DFT results

With PET-MAD-S 1.6+D3(BJ) (machine-learned potential), we obtain for Br₆CdSi in R-3 an elastic constant C44 of 15.27 GPa, a Poisson's ratio (Hill average) of 0.291, a longitudinal speed of sound in a polycrystal of 3.323 km/s, a transverse speed of sound in a polycrystal of 1.804 km/s and an elastic Debye temperature of 201.4 K.
With PET-MAD-S 1.6 (machine-learned potential), we obtain for C₃GePb₄ in I-42m an elastic constant C44 of 47.42 GPa, a Poisson's ratio (Hill average) of 0.275, a longitudinal speed of sound in a polycrystal of 3.618 km/s, a transverse speed of sound in a polycrystal of 2.014 km/s and an elastic Debye temperature of 239.2 K.
With PET-MAD-S 1.6 (machine-learned potential), we obtain for LiAuH2 in R-3m an elastic constant C44 of 14.07 GPa, a Poisson's ratio (Hill average) of 0.296, a longitudinal speed of sound in a polycrystal of 2.739 km/s, a transverse speed of sound in a polycrystal of 1.475 km/s and an elastic Debye temperature of 223.0 K.
With PET-OMAD-S (machine-learned potential), we obtain for AlTa₂W in P4/mmm an elastic constant C44 of 94.74 GPa, a Poisson's ratio (Hill average) of 0.317, a longitudinal speed of sound in a polycrystal of 4.596 km/s, a transverse speed of sound in a polycrystal of 2.381 km/s and an elastic Debye temperature of 311.6 K.
With SevenNet-l3i5+D3(BJ) (machine-learned potential), we obtain for Na₆OSe₂ in P-3m1 an elastic constant C44 of 24.70 GPa, a Poisson's ratio (Hill average) of 0.238, a longitudinal speed of sound in a polycrystal of 4.613 km/s, a transverse speed of sound in a polycrystal of 2.705 km/s and an elastic Debye temperature of 332.3 K.
Calculations on Hg₈S₇Se in P3m1 with Stillinger-Weber (force field) yield an elastic constant C44 of 21.13 GPa, a Poisson's ratio (Hill average) of 0.342, a longitudinal speed of sound in a polycrystal of 3.540 km/s, a transverse speed of sound in a polycrystal of 1.736 km/s and an elastic Debye temperature of 197.3 K.
With PBEsol, we obtain for NiRuSc₂ in P4/mmm an elastic constant C44 of 53.97 GPa, a Drude plasma energy (mean over directions) of 4.284 eV, a Drude plasma energy (in the basal plane) of 3.845 eV, a Drude plasma energy (along c) of 5.050 eV, a resistivity times mean free path, ρλ (mean over directions) of 16.04 10⁻¹⁶ Ω m² and a resistivity times mean free path, ρλ (in the basal plane) of 18.43 10⁻¹⁶ Ω m².
With rigid-ion Morse (force field), we obtain for Ba3Ti2SnO9 in P-3m1 an elastic constant C44 of 77.78 GPa, a Poisson's ratio (Hill average) of 0.267, a longitudinal speed of sound in a polycrystal of 6.553 km/s, a transverse speed of sound in a polycrystal of 3.698 km/s and an elastic Debye temperature of 518.0 K.
Calculations on AgTi₅ in P-6m2 with PET-MAD-S 1.6 (machine-learned potential) yield an elastic constant C44 of 16.74 GPa, a Poisson's ratio (Hill average) of 0.406, a longitudinal speed of sound in a polycrystal of 4.716 km/s, a transverse speed of sound in a polycrystal of 1.876 km/s and an elastic Debye temperature of 244.6 K.
Calculations on AsAuCa in P6₃mc with PBEsol yield an elastic constant C44 of 28.30 GPa, a Poisson's ratio (Hill average) of 0.280, a longitudinal speed of sound in a polycrystal of 3.697 km/s, a transverse speed of sound in a polycrystal of 2.044 km/s and an elastic Debye temperature of 243.1 K.
Calculations on AsGa₃InN₃ in P3m1 with PET-OMAD-S (machine-learned potential) yield an elastic constant C44 of 48.16 GPa, a Poisson's ratio (Hill average) of 0.319, a Vickers hardness (empirical estimate) of 7.335 GPa, a longitudinal speed of sound in a polycrystal of 5.450 km/s, a transverse speed of sound in a polycrystal of 2.807 km/s and an elastic Debye temperature of 380.8 K.
Calculations on As₃Ga₄P in P-4m2 with PET-OMAD-S (machine-learned potential) yield an elastic constant C44 of 49.86 GPa, a Poisson's ratio (Hill average) of 0.260, a Vickers hardness (empirical estimate) of 5.797 GPa, a longitudinal speed of sound in a polycrystal of 4.844 km/s, a transverse speed of sound in a polycrystal of 2.760 km/s and an elastic Debye temperature of 325.8 K.